At the r2SCAN+rVV10 level, Ge(111) with top-site H termination (one H per top Ge atom) and 0.8 Br per nm² substituted for H (1.25 nm² cell) shows a mean Bader charge (added Br bonded to 1 Ge) of -0.49 e and a mean Br-Ge bond length (added Br bonded to 1 Ge) of 2.356 Å.

According to r2SCAN+rVV10, O-covered Au(111) at a coverage of 1.1 O atoms/nm², starting from the clean surface (0.87 nm² cell) has a mean Bader charge (added O bonded to 3 Au, in an fcc hollow) of -0.82 e and a mean O-Au bond length (added O bonded to 3 Au, in an fcc hollow) of 2.119 Å.

According to r2SCAN+rVV10, a rearranged form of fluorinated α-Al2O3(1-102), with terminal F and bridging F, after adsorbing 3.3 HF per nm² (1.22 nm² cell) (remark: a rebuilt layer, which a real surface needn't reach) has a mean Bader charge (added H bonded to 1 O) of 0.65 e and a mean H-O bond length (added H bonded to 1 O) of 0.980 Å.

At the r2SCAN+rVV10 level, β-Si3N4(0001) with 6.0 OH and 6.0 NH per nm², after adsorbing 5.3 HF per nm² (1.50 nm² cell) (remark: a rebuilt layer, which a real surface needn't reach; the starting surface has a lower form) shows a mean Bader charge (added F bonded to 1 Si) of -0.88 e and a mean F-Si bond length (added F bonded to 1 Si) of 1.594 Å.

At the r2SCAN+rVV10 level, initially bare tetragonal SrTiO3(001), SrO-ended, after adsorbing 9.9 HBr per nm² (1.21 nm² cell) (remark: a lower structure may exist; a rebuilt layer, which a real surface needn't reach) shows a mean Bader charge (added H bonded to 1 O) of 0.58 e and a mean H-O bond length (added H bonded to 1 O) of 0.970 Å.

According to r2SCAN+rVV10, initially bare Rh(100), after adsorbing 20.9 H per nm² (1.15 nm² cell) (remark: its electronic state is in doubt; r2SCAN+rVV10's magnetism here may be an artefact) has a mean Bader charge (added H bonded to 2 Rh) of -0.09 e and a mean H-Rh bond length (added H bonded to 2 Rh) of 1.728 Å.

At the r2SCAN+rVV10 level, initially clean NiSi(010) (Pnma setting, b the shortest axis) after adsorption of 7.1 S/nm² (1.13 nm² cell) (remark: a rebuilt layer, which a real surface needn't reach; the starting surface has a lower form) shows a mean Bader charge (added S bonded to 1 Ni and 2 Si) of -1.10 e, a mean S-Ni bond length (added S bonded to 1 Ni and 2 Si) of 2.291 Å and a mean S-Si bond length (added S bonded to 1 Ni and 2 Si) of 2.266 Å.

At the r2SCAN+rVV10 level, F-covered Nb(110) at a coverage of 3.3 F atoms/nm², starting from the clean surface (0.92 nm² cell) shows a mean Bader charge (added F bonded to 3 Nb) of -0.80 e and a mean F-Nb bond length (added F bonded to 3 Nb) of 2.245 Å.

At the r2SCAN+rVV10 level, pristine rutile GeO2(110) after substitution of 2 F for each of 8.4 O/nm² (1.07 nm² cell) (remark: sensitive to the slab's thickness) shows a mean Bader charge (added F bonded to 1 Ge) of -0.68 e and a mean F-Ge bond length (added F bonded to 1 Ge) of 1.703 Å.

According to r2SCAN+rVV10, initially bare hexagonal La2O3(0001), after replacing 1.7 O per nm² by 2 F each (1.20 nm² cell) has a mean Bader charge (added F bonded to 2 La) of -0.81 e and a mean F-La bond length (added F bonded to 2 La) of 2.411 Å.

According to r2SCAN+rVV10, (010)-oriented α-MoO3 with 7.0 HF/nm² adsorbed on a previously adsorbate-free surface (1.29 nm² cell) (remark: a rebuilt layer, which a real surface needn't reach; the slab may be too thin) has a mean Bader charge (added F bonded to 1 Mo) of -0.62 e and a mean F-Mo bond length (added F bonded to 1 Mo) of 1.873 Å.

At the r2SCAN+rVV10 level, a rearranged form of bare C54-TiSi2(001), after adsorbing 11.5 F per nm² (1.57 nm² cell) (remark: a rebuilt layer, which a real surface needn't reach) shows a mean Bader charge (added F bonded to 1 Si) of -0.85 e and a mean F-Si bond length (added F bonded to 1 Si) of 1.578 Å.

At the r2SCAN+rVV10 level, pristine CoSi2(111) slab with Si-Co-Si trilayer termination after O adsorption at 3.6 per nm² (1.10 nm² cell) (remark: a rebuilt layer, which a real surface needn't reach) shows a mean Bader charge (added O bonded to 2 Si) of -1.67 e and a mean O-Si bond length (added O bonded to 2 Si) of 1.659 Å.

According to r2SCAN+rVV10, GaAs(110) + 8.9 Br/nm² (adsorbed on the bare surface) (1.35 nm² cell) (remark: a rebuilt layer, which a real surface needn't reach) has a mean Bader charge (added Br bonded to 2 Ga) of -0.51 e and a mean Br-Ga bond length (added Br bonded to 2 Ga) of 2.518 Å.

According to r2SCAN+rVV10, initially bare Mo(211), after adsorbing 8.3 S per nm² (0.97 nm² cell) (remark: a rebuilt layer, which a real surface needn't reach; r2SCAN+rVV10's magnetism here may be an artefact) has a mean Bader charge (added S bonded to 3 Mo) of -0.81 e and a mean S-Mo bond length (added S bonded to 3 Mo) of 2.407 Å.

According to r2SCAN+rVV10, HCl/4H-SiC(11-20) at 0.9 HCl nm⁻², from the clean surface (1.07 nm² cell) has a mean Bader charge (added H bonded to 1 C) of 0.05 e and a mean H-C bond length (added H bonded to 1 C) of 1.098 Å.